Task: estimate the DFT-PBEsol result for Ta3Nb2Mo2P7 in P3m1, No. 156.
Answer: density of states within about 0.4 eV of the Fermi energy 0.330 states/eV per atom

Q: What does DFT-r2SCAN give for a tantalum substitutional on zirconium (site 2 of 3) in Zr2S3 in P-31c, No. 163 (1-in-16 replacement)?
A: The density of states within about 0.4 eV of the Fermi energy is 0.432 states/eV per atom.

Task: estimate the DFT-r2SCAN result for V2MoSi2 in P4/mbm, No. 127.
Answer: density of states within about 0.4 eV of the Fermi energy 0.740 states/eV per atom

Q: What does DFT-r2SCAN give for the (100) Zn2VO4 surface in C2/m, No. 12 (5.1 Å thick film)?
A: The largest single-site spin moment (m_max) is 0.889 μ_B.